Simulation summary

## zinc-blende carborundum, substitutional vanadium on the silicon site, charge +1, no free-carrier scattering, 1e20 defects/cm³
r2SCAN + T-matrix and Boltzmann transport results
remark: this method missed its lab check on dopants that give free carriers; the defect's scattering is probably a little low; may not be converged in the phonon mesh
relative reduction in κ$_{ph}$ (300 K): 43 %
defect contribution to the thermal resistivity at 300 K: 1.5 m K/kW

## rock-salt magnesia, substitutional antimony on the magnesium site, charge +3, no free-carrier scattering, 1e20 defects/cm³
PBEsol (partly with r2SCAN force constants) + T-matrix and Boltzmann transport results
remark: the same calculation in r2SCAN missed its lab check on dopants that give free carriers; the defect's scattering is probably a little low
relative reduction in κ$_{ph}$ (300 K): 34 %
defect contribution to the thermal resistivity at 300 K: 9.4 m K/kW

## alpha-Al2O3 [R-3c], K on Al's site, charge -2, K relaxed off the site, no free-carrier scattering, 1e20 defects/cm³, averaged over directions
HSE06 (partly with r2SCAN force constants) + T-matrix and Boltzmann transport results
remark: the same calculation in r2SCAN missed its lab check on dopants that give free carriers; the defect's scattering is probably a little low
relative reduction in κ$_{ph}$ (300 K): 24 %
defect contribution to the thermal resistivity at 300 K: 8.7 m K/kW

## monoclinic HfO2 [P21/c], F on O's site, threefold O site, charge +1, no free-carrier scattering, 1e20 defects/cm³, averaged over directions
r2SCAN + T-matrix and Boltzmann transport results
remark: this method missed its lab check on dopants that give free carriers; the defect's scattering is probably a little low; the host's anharmonic force constants fit less well than usual
relative reduction in κ$_{ph}$ (300 K): 3.9 %
defect contribution to the thermal resistivity at 300 K: 3.1 m K/kW

## wurtzite zinc(II) oxide [P6$_{3}$mc], substitutional erbium on the zinc site, charge +1, no free-carrier scattering, 1e20 defects/cm³, averaged over directions
r2SCAN + T-matrix and Boltzmann transport results
remark: this method missed its lab check on dopants that give free carriers; the defect's scattering is probably a little low
relative reduction in κ$_{ph}$ (300 K): 45 %
defect contribution to the thermal resistivity at 300 K: 17 m K/kW

## elemental silicon-I, substitutional arsenic impurity, charge +1, no free-carrier scattering, 1e20 defects/cm³
r2SCAN + T-matrix and Boltzmann transport results
remark: this method missed its lab check on dopants that give free carriers
relative reduction in κ$_{ph}$ (300 K): 39 %
defect contribution to the thermal resistivity at 300 K: 3.8 m K/kW

## cubic BAs [F-43m], interstitial O, neutral, 1e20 defects/cm³
r2SCAN + T-matrix and Boltzmann transport results
remark: this method missed its lab check; rough, as an atom is too loosely held to be harmonic
relative reduction in κ$_{ph}$ (300 K): 85 %
defect contribution to the thermal resistivity at 300 K: 4.0 m K/kW

## beta-Si3N4 [P63/m], H on N's site, 2c (on the threefold axis) N site, neutral, H relaxed off the site, 1e20 defects/cm³, averaged over directions
r2SCAN + T-matrix and Boltzmann transport results
remark: this method missed its lab check; this method makes the pure crystal's conductivity far too high; a defect's relative effect may be much too large; rough, as an atom is too loosely held to be harmonic
relative reduction in κ$_{ph}$ (300 K): 63 %

## cubic indium(III) phosphide [F-43m], substitutional hydrogen on the phosphorus site, neutral, H relaxed off the site, like an interstitial beside a vacancy, 1e20 defects/cm³
r2SCAN + T-matrix and Boltzmann transport results
remark: this method missed its lab check
relative reduction in κ$_{ph}$ (300 K): 73 %
defect contribution to the thermal resistivity at 300 K: 41 m K/kW

## zinc-blende gallium(III) phosphide, substitutional fluorine on the phosphorus site, charge +2, F relaxed off the site, no free-carrier scattering, 1e20 defects/cm³
PBEsol (partly with r2SCAN force constants) + T-matrix and Boltzmann transport results
remark: the same calculation in r2SCAN missed its lab check on dopants that give free carriers; the defect's scattering is probably a little low
relative reduction in κ$_{ph}$ (300 K): 73 %
defect contribution to the thermal resistivity at 300 K: 28 m K/kW

## rhombohedral IGZO [R3m], O vacancy, ordered model, (3 Ga + 1 Zn)-coordinated O site, charge +2, no free-carrier scattering, 1e20 defects/cm³, averaged over directions
PBEsol (partly with r2SCAN force constants) + T-matrix and Boltzmann transport results
remark: the same calculation in r2SCAN missed its lab check on dopants that give free carriers; the defect's scattering is probably a little low; the change in the bonds probably reaches beyond the atoms calculated; the real, disordered material conducts heat much less well; probably a little high, from the phonon mesh; a lower structure may have been missed; this charge state may not be the stable one
relative reduction in κ$_{ph}$ (300 K): 20 %
defect contribution to the thermal resistivity at 300 K: 11 m K/kW

## B3 aluminium phosphide, substitutional arsenic on the phosphorus site, neutral, 1e20 defects/cm³
HSE06 (partly with r2SCAN force constants) + T-matrix and Boltzmann transport results
remark: the same calculation in r2SCAN missed its lab check
relative reduction in κ$_{ph}$ (300 K): 41 %
defect contribution to the thermal resistivity at 300 K: 6.5 m K/kW

## alpha-germanium, magnesium interstitial, charge +2, no free-carrier scattering, 1e20 defects/cm³
r2SCAN + T-matrix and Boltzmann transport results
remark: this method missed its lab check on dopants that give free carriers
relative reduction in κ$_{ph}$ (300 K): 20 %
defect contribution to the thermal resistivity at 300 K: 4.1 m K/kW

## cubic boron nitride [F-43m], substitutional arsenic on the boron site, charge +1, 1 unpaired electron, no free-carrier scattering, 1e20 defects/cm³
PBEsol (partly with r2SCAN force constants) + T-matrix and Boltzmann transport results
remark: the same calculation in r2SCAN missed its lab check on dopants that give free carriers; the defect's scattering is probably a little low; leaves out scattering by the defect's spin or reorientation; from a small supercell, whose images affect the defect strongly
relative reduction in κ$_{ph}$ (300 K): 64 %
defect contribution to the thermal resistivity at 300 K: 2.1 m K/kW

## wurtzite aluminium nitride [P6$_{3}$mc], substitutional tantalum on the aluminum site, charge +2, no free-carrier scattering, 1e20 defects/cm³, averaged over directions
HSE06 (partly with r2SCAN force constants) + T-matrix and Boltzmann transport results
remark: the same calculation in r2SCAN missed its lab check on dopants that give free carriers; the defect's scattering is probably a little low
relative reduction in κ$_{ph}$ (300 K): 70 %
defect contribution to the thermal resistivity at 300 K: 6.8 m K/kW

## cubic carbon [Fd-3m], substitutional sulfur impurity, neutral, 1e20 defects/cm³
HSE06 (partly with r2SCAN force constants) + T-matrix and Boltzmann transport results
remark: the same calculation in r2SCAN missed its lab check; from a small supercell, whose images affect the defect strongly; the force constants are rough
relative reduction in κ$_{ph}$ (300 K): 80 %
defect contribution to the thermal resistivity at 300 K: 1.5 m K/kW

## zinc-blende aluminium antimonide, substitutional germanium on the aluminum site, charge +1, no free-carrier scattering, 1e20 defects/cm³
r2SCAN + T-matrix and Boltzmann transport results
remark: this method missed its lab check on dopants that give free carriers; the defect's scattering is probably a little low
relative reduction in κ$_{ph}$ (300 K): 33 %
defect contribution to the thermal resistivity at 300 K: 7.7 m K/kW

## B3 aluminium arsenide, substitutional hydrogen on the arsenic site, charge +2, H relaxed off the site, no free-carrier scattering, 1e20 defects/cm³
r2SCAN + T-matrix and Boltzmann transport results
remark: this method missed its lab check on dopants that give free carriers; the defect's scattering is probably a little low
relative reduction in κ$_{ph}$ (300 K): 74 %
defect contribution to the thermal resistivity at 300 K: 29 m K/kW

## zinc-blende GeSi, substitutional antimony on the silicon site, ordered model, charge +1, no free-carrier scattering, 1e20 defects/cm³
r2SCAN + T-matrix and Boltzmann transport results
remark: this method missed its lab check on dopants that give free carriers; the real, disordered material conducts heat much less well
relative reduction in κ$_{ph}$ (300 K): 59 %
defect contribution to the thermal resistivity at 300 K: 11 m K/kW

## wurtzite BeO [P63mc], B on Be's site, charge +1, no free-carrier scattering, 1e20 defects/cm³, averaged over directions
r2SCAN + T-matrix and Boltzmann transport results
remark: this method missed its lab check on dopants that give free carriers; the defect's scattering is probably a little low
relative reduction in κ$_{ph}$ (300 K): 28 %
defect contribution to the thermal resistivity at 300 K: 1.1 m K/kW

## hexagonal gallium(III) nitride, substitutional cobalt on the gallium site, charge -1, 3 unpaired electrons, no free-carrier scattering, 1e20 defects/cm³, averaged over directions
PBEsol (partly with r2SCAN force constants) + T-matrix and Boltzmann transport results
remark: the same calculation in r2SCAN missed its lab check on dopants that give free carriers; the defect's scattering is probably a little low; leaves out scattering by the defect's spin or reorientation
relative reduction in κ$_{ph}$ (300 K): 24 %
defect contribution to the thermal resistivity at 300 K: 1.4 m K/kW

## zinc-blende InAs [F-43m], N on As's site, neutral, 1e20 defects/cm³
PBEsol (partly with r2SCAN force constants) + T-matrix and Boltzmann transport results
remark: the same calculation in r2SCAN missed its lab check; the host's gap nearly or wholly closes in this functional
relative reduction in κ$_{ph}$ (300 K): 24 %
defect contribution to the thermal resistivity at 300 K: 15 m K/kW

## zinc-blende gallium(III) antimonide, substitutional indium on the gallium site, neutral, 1e20 defects/cm³
PBEsol (partly with r2SCAN force constants) + T-matrix and Boltzmann transport results
remark: the same calculation in r2SCAN missed its lab check; the host's gap nearly or wholly closes in this functional
relative reduction in κ$_{ph}$ (300 K): 29 %
defect contribution to the thermal resistivity at 300 K: 14 m K/kW

## zinc-blende gallium(III) arsenide [F-43m], substitutional silver on the gallium site, charge -2, no free-carrier scattering, 1e20 defects/cm³
r2SCAN + T-matrix and Boltzmann transport results
remark: this method missed its lab check on dopants that give free carriers; the defect's scattering is probably a little low
relative reduction in κ$_{ph}$ (300 K): 44 %
defect contribution to the thermal resistivity at 300 K: 18 m K/kW

## β-gallia [C2/m], substitutional copper on the gallium site, octahedral Ga site, neutral, 2 unpaired electrons, 1e20 defects/cm³, averaged over directions
HSE06 (partly with r2SCAN force constants) + T-matrix and Boltzmann transport results
remark: the same calculation in r2SCAN missed its lab check; leaves out scattering by the defect's spin or reorientation; probably a little high, from the phonon mesh
relative reduction in κ$_{ph}$ (300 K): 2.1 %
defect contribution to the thermal resistivity at 300 K: 1.4 m K/kW

## zinc-blende boron monophosphide [F-43m], magnesium interstitial, charge +2, no free-carrier scattering, 1e20 defects/cm³
PBEsol (partly with r2SCAN force constants) + T-matrix and Boltzmann transport results
remark: the same calculation in r2SCAN missed its lab check on dopants that give free carriers; from a small supercell, whose images affect the defect strongly
relative reduction in κ$_{ph}$ (300 K): 51 %
defect contribution to the thermal resistivity at 300 K: 2.1 m K/kW